formula  space group  case  functional  remark  result  measured
4H-ZnS  P63mc  (10-10) surface, 13.3 Å film  Stillinger-Weber (force field)  -  surface energy 1.03 J/m²  -
WMoSe4  Pmmn, #59  -  rev-vdW-DF2  -  atomic volume 20.6 Å3/atom  -
CdSiO3  C2/m  -  DFT (PBE)  -  a-axis lattice constant 13.92 Å; b 2.994 Å; c-axis length 6.062 Å; mass per unit volume 4.988 g/cm^3; mean nearest-neighbour distance 1.757 Å; lattice angle β of the conventional cell 96.54 degrees  CdSiO3 (rhombic): density = 4.93 g/cm³
BeHgZnTe3  Cm  (010) surface, 6.4 Å film  HSE06@PBE  -  ionisation energy 5.66 eV  -
Sr2Pb2O3S  Fmm2, #42  neutral vacant S site, 32-atom cell, from the pure elements  vdW-DF-C09  -  ΔE_f 3.31 eV  -
zinc blende gallium arsenide  -  (110) surface plane, 6.0 Å film  hybrid DFT (HSE06)  -  electron affinity χ 4.59 eV  electron affinity = 4.05 eV (single crystal, (110) face, cleaved surface)
Ga6P5As  P3m1, #156  neutral As-on-Ga antisite defect (site 2 of 6), 36-atom cell, from the pure elements  DFT (r2SCAN)  -  ΔE_f 2.71 eV  -
Sb4S3Te3  C2/m, #12  (010) surface plane, 6.1 Å film  DFT (LDA)  -  surface energy 0.54 J/m²  -
gamma-SiGe2N4  -  -  revPBE  doubtful: it includes the strain energy of another functional's geometry  ΔE_f -0.02 eV per atom  -
TaAsO  P21/c, #14  (010) surface plane, 11.3 Å film  DFT (r2SCAN)  -  surface energy 0.88 J/m²  -
Hf2Zr2SiN3  C2/m, #12  -  MACE-MPA-0 (machine-learned potential)  doubtful  atomic volume 13.6 Å3/atom  -
TiNbC2  R-3m, #166  N substitutional on C, 1 in 14  DFT (PBE)  -  energy of substitution -1.32 eV  -